DFT results

low-density a-InGaZnO4 (ρ = 5.53 g/cm³), O atom (of a hydroxyl; neighbours Zn at 1.87 Å (which has 4 O), Zn at 1.93 Å (4 O); H at 0.989 Å; 0.99 Å from the defect) at interstitial H (charge +1; as a hydroxyl; nearest metals Zn at 2.4 Å, Zn at 2.5 Å, Zn at 2.7 Å, In at 3.1 Å and Ga at 3.4 Å) / LAK ΔSCF on r2SCAN geometries (remark: a learned potential made the glass; includes a lasting rearrangement of the glass; without the cell's charged background, about 0.2 eV higher per unit of positive charge) / core-level O 1s binding-energy shift (relative to its element's mean in the defect-free film) 0.71 eV
dried amorphous SiO2, with strained, exposed Si and 1.4 free OH per nm², O atom (in C3H5O2; bonded to C, and to Si of the surface) of reacted EtCOOH (split into C3H5O2 (on Si) and H (on O)), coverage 0.69 per nm² / HSE06 ΔSCF on r2SCAN+rVV10 geometries (remark: not checked against measurements; one small patch, and a learned potential made the glass; the surface is metastable, as it has a lower form; other products may be lower) / core-level O 1s binding-energy shift (relative to O bonded to C in gaseous EtCOOH) 1.03 eV